Calculated properties

Formula	Case	Functional	Remark	Surface stress along the cell's 5.13 Å edge (positive if tensile) [N/m]	Surface stress perpendicular to the cell's 5.13 Å edge (positive if tensile) [N/m]	Magnitude of the shear surface stress along the cell's 5.13 Å edge [N/m]
freestanding ZrO2 membrane with (010) faces and 6 cation layers, derived from the monoclinic P21/c polymorph	2 O_ads (peroxide)/27 Å² on each face	r2SCAN+rVV10	not checked against measurements	-0.38	4.27	0.99